Calculated properties

Ba₅In₂P₆ (space group Pbam, #55) by r2SCAN+rVV10 → shear modulus G 28.8 GPa, modulus of elasticity in tension 71.3 GPa, Poisson's ratio ν 0.24, density 4.71 g/cm³, B 45.0 GPa, elastic anisotropy (universal index) 0.10
Au₅Zn₂Al₂ (space group C2/m, #12) by r2SCAN → shear modulus G 18.1 GPa, modulus of elasticity in tension 51.7 GPa, Poisson's ratio ν 0.43, density 12.9 g/cm³, B 119 GPa, elastic anisotropy (universal index) 19
Cu₂ScF₈ (space group C2/m, #12) by r2SCAN → shear modulus G 34.6 GPa, modulus of elasticity in tension 90.6 GPa, Poisson's ratio ν 0.31, density 4.13 g/cm³, B 75.5 GPa, elastic anisotropy (universal index) 1.7
β-CeZnPO by r2SCAN → shear modulus G 56.0 GPa, modulus of elasticity in tension 141 GPa, Poisson's ratio ν 0.26, density 5.84 g/cm³, B 96.2 GPa, elastic anisotropy (universal index) 0.10
Ca₆Au₅Ga (space group Immm, #71) by r2SCAN → shear modulus G 23.5 GPa, modulus of elasticity in tension 61.6 GPa, Poisson's ratio ν 0.31, density 7.60 g/cm³, B 53.8 GPa, elastic anisotropy (universal index) 0.12
Fe2NbSn (space group Fm-3m) by r2SCAN → shear modulus G 84.4 GPa, modulus of elasticity in tension 214 GPa, Poisson's ratio ν 0.27, density 8.99 g/cm³, B 152 GPa, elastic anisotropy (universal index) 0.30
K₂NaAg₃(CN)₆ (space group P-31m, #162) by r2SCAN → shear modulus G 6.8 GPa, modulus of elasticity in tension 18.3 GPa, Poisson's ratio ν 0.34, density 2.71 g/cm³, B 14.3 GPa, elastic anisotropy (universal index) 3.2
Sc₃Ni₁₁Si₄ (space group P6₃/mmc, #194) by r2SCAN → shear modulus G 77.3 GPa, modulus of elasticity in tension 203 GPa, Poisson's ratio ν 0.31, density 6.68 g/cm³, B 177 GPa, elastic anisotropy (universal index) 0.05
Ta₅Nb₄Rh (space group P4/mmm, #123) by r2SCAN → shear modulus G 51.3 GPa, modulus of elasticity in tension 142 GPa, Poisson's ratio ν 0.38, density 13 g/cm³, B 201 GPa, elastic anisotropy (universal index) 0.12
CsIO3 (space group Pmn21) by r2SCAN → shear modulus G 14.5 GPa, modulus of elasticity in tension 36.1 GPa, Poisson's ratio ν 0.24, density 4.96 g/cm³, B 23.0 GPa, elastic anisotropy (universal index) 0.22; vs experiment: CsIO3 (monoclinic): density = 4.85 g/cm³
KGeTaS₅ (space group P-1, #2) by r2SCAN → shear modulus G 11.3 GPa, modulus of elasticity in tension 28.4 GPa, Poisson's ratio ν 0.26, density 3.71 g/cm³, B 15.6 GPa, elastic anisotropy (universal index) 4.1
MoF5 (space group Pbcm) by r2SCAN+U+rVV10 → shear modulus G 9.5 GPa, modulus of elasticity in tension 23.7 GPa, Poisson's ratio ν 0.24, density 3.64 g/cm³, B 14.8 GPa, elastic anisotropy (universal index) 0.70; vs experiment: MoF5 (monoclinic, C2/m): density = 3.5 g/cm³ (298 K)